DFT results

Formula; Space group; Theory; Bulk modulus [GPa]
SrTeSe2; P4mm; DFT-PBEsol; 43